With DFT-r2SCAN, we obtain for a neutral P-on-In antisite defect (PIn) (next to 2 P and 2 Sb) in In$_5$AlP$_4$Sb$_2$ (space group Pmm2, no. 25) (simulation box of 24 atoms) an avg. 1NN radial relaxation around the defect (+ outward, − inward) of -0.048 Å and a greatest distance moved by any host atom of 0.252 Å.

With DFT-r2SCAN, we obtain for a neutral S vacancy (site 1 of 3) in La3VAlS7 (space group P63) (24-atom cell) (remark: not the ground state) an avg. 1NN radial relaxation around the defect (+ outward, − inward) of -0.357 Å and a greatest distance moved by any host atom of 0.357 Å.

Calculations on a neutral Sn vacancy (next to 1 Ge, 1 Si and 2 Sn) in Sn3Ge2Si7 (space group Cm) (36-atom cell) with DFT-r2SCAN yield an avg. 1NN radial relaxation around the defect (+ outward, − inward) of -0.371 Å and a greatest distance moved by any host atom of 0.546 Å.

With DFT-r2SCAN, we obtain for a neutral Zn vacancy defect (VZn) (next to 2 Pt and 1 Zn) in Y$_2$PtZn$_3$ (space group Pmm2, no. 25) (simulation box of 24 atoms) an avg. 1NN radial relaxation around the defect (+ outward, − inward) of 0.023 Å and a greatest distance moved by any host atom of 0.154 Å.

Calculations on a neutral Fe-on-Sn antisite in FePd9Sn2 (space group P4/mmm) (24-atom cell) with DFT-r2SCAN yield an avg. 1NN radial relaxation around the defect (+ outward, − inward) of -0.035 Å and a greatest distance moved by any host atom of 0.057 Å.

Calculations on a neutral Zr vacancy defect (VZr) in Hf$_5$ZrN$_6$ (space group R32, no. 155) (simulation box of 48 atoms) with DFT-r2SCAN yield an avg. 1NN radial relaxation around the defect (+ outward, − inward) of 0.069 Å and a greatest distance moved by any host atom of 0.070 Å.

With DFT-PBEsol, we obtain for a neutral Ti-on-vanadium antisite defect (Ti$_{V}$) (site 2 of 2) in Ti$_2$V$_2$CrC$_5$ (space group R3m, no. 160) (simulation box of 40 atoms) an avg. 1NN radial relaxation around the defect (+ outward, − inward) of 0.028 Å.

With DFT-HSE06, we obtain for a neutral O vacancy defect (VO) in SrPbTeO$_6$ (space group P312, no. 149) (simulation box of 27 atoms) an avg. 1NN radial relaxation around the defect (+ outward, − inward) of -0.018 Å and a greatest distance moved by any host atom of 0.549 Å.

With DFT-r2SCAN, we obtain for a neutral Ni-on-Fe antisite defect (NiFe) in FePd$_2$Ni$_5$ (space group Pbam, no. 55) (simulation box of 32 atoms) an avg. 1NN radial relaxation around the defect (+ outward, − inward) of -0.005 Å and a greatest distance moved by any host atom of 0.031 Å.

Calculations on a neutral La-on-Y antisite defect (LaY) in Na$_2$LaYSe$_4$ (space group P2/m, no. 10) (simulation box of 32 atoms) with DFT-r2SCAN yield an avg. 1NN radial relaxation around the defect (+ outward, − inward) of 0.099 Å and a greatest distance moved by any host atom of 0.113 Å.

With DFT-r2SCAN, we obtain for a neutral vanadium-on-Mo antisite defect (next to 8 Mo) in VMo$_6$ (space group R-3m, no. 166) (simulation box of 28 atoms) an avg. 1NN radial relaxation around the defect (+ outward, − inward) of -0.011 Å and a greatest distance moved by any host atom of 0.016 Å.

Calculations on a neutral As-on-Sb antisite defect (AsSb) (site 2 of 2) in Ga$_7$P$_4$AsSb$_2$ (space group Cm, no. 8) (simulation box of 28 atoms) with DFT-r2SCAN yield an avg. 1NN radial relaxation around the defect (+ outward, − inward) of -0.126 Å and a greatest distance moved by any host atom of 0.150 Å.

With DFT-r2SCAN, we obtain for a neutral In vacancy defect (VIn) (6-fold site) in Pd$_2$CuIn$_4$ (space group R-3m, no. 166) (simulation box of 28 atoms) an avg. 1NN radial relaxation around the defect (+ outward, − inward) of 0.060 Å and a greatest distance moved by any host atom of 0.133 Å.

With DFT-r2SCAN, we obtain for a neutral Ni-on-Zr antisite defect (NiZr) (10-fold site) in Zr$_3$Ni$_4$Sb$_2$As$_2$ (space group Fmm2, no. 42) (simulation box of 33 atoms) an avg. 1NN radial relaxation around the defect (+ outward, − inward) of -0.063 Å and a greatest distance moved by any host atom of 0.124 Å.

Calculations on a neutral Zn vacancy defect (VZn) (site 3 of 4) in ordered Hf$_{0.25}$Ti$_{0.75}$Zn$_2$ (space group P3m1, no. 156) (simulation box of 36 atoms) with DFT-r2SCAN yield an avg. 1NN radial relaxation around the defect (+ outward, − inward) of -0.025 Å and a greatest distance moved by any host atom of 0.127 Å.

With DFT-r2SCAN, we obtain for a neutral P-on-Sb antisite defect (PSb) (next to 4 Ga) in Ga$_3$AlP$_2$Sb$_2$ (space group Pm, no. 6) (simulation box of 32 atoms) an avg. 1NN radial relaxation around the defect (+ outward, − inward) of -0.203 Å and a greatest distance moved by any host atom of 0.211 Å.